Simulation summary

| Formula | Symmetry | Case | Method | Remark | ΔE_sub [eV] |
|---|---|---|---|---|---|
| post-perovskite MgGeO3 | Cmcm | Sr_Mg, site fraction 1/6 | optB88-vdW | doubtful: it includes the strain energy of another functional's geometry | 0.29 |